First-principles data

At the PBEsol+D3(BJ) level, Cu2HgSnSe4 in I-4 shows a formation enthalpy of -0.1 eV/atom.
According to MACE-MPA-0 (machine-learned potential), MnNi8Pt2Pd in Amm2 has a formation enthalpy of -0.1 eV/atom.
At the SOGGA level, orthorhombic Y₅ScGa₂O₂ in No. 38 (remark: doubtful: it includes the strain energy of another functional's geometry) shows a formation enthalpy of -1.5 eV/atom.
According to LDA, trigonal Ag₃AlGa₂S₆ in No. 159 (remark: doubtful: it includes the strain energy of another functional's geometry) has a formation enthalpy of -0.6 eV/atom.
At the PBEsol level, rhombohedral In₂Al₂PSb₃ in No. 160 shows a formation enthalpy of -0.1 eV/atom.
At the PBEsol level, tetragonal Ta₄As₅ in No. 87 shows a formation enthalpy of -0.3 eV/atom.
According to PET-OMat-S (machine-learned potential), cubic NbNi₇ in No. 225 has a formation enthalpy of -0.1 eV/atom.
According to mBEEF, tetragonal CrCu₃ in No. 139 (remark: not the ground state; doubtful: it includes the strain energy of another functional's geometry) has a formation enthalpy of 0.1 eV/atom.
According to PET-OMat-S (machine-learned potential), tetragonal CrGaAl₂ in No. 139 has a formation enthalpy of -0.1 eV/atom.
According to PBEsol, Li2PtBr6 in Fm-3m has a formation enthalpy of -0.8 eV/atom.
At the SevenNet-0 (machine-learned potential) level, monoclinic PtIrGeSi in No. 6 shows a formation enthalpy of -0.6 eV/atom.
At the SevenNet-l3i5 (machine-learned potential) level, tetragonal Ti₅RuFe₄ in No. 123 shows a formation enthalpy of -0.5 eV/atom.